| Crystal | Space group | System | Method | Softest optical mode frequency at q = 0 (negative if unstable) [cm⁻¹] |
|---|---|---|---|---|
| 1T-HfSe2 | P-3m1 | +2.25% shear strain between [11-20] and [0001] | optB88-vdW | 95.66 |
| PbZrBa₂O₆ | Fm3̄m | - | revTPSS | -71.14 |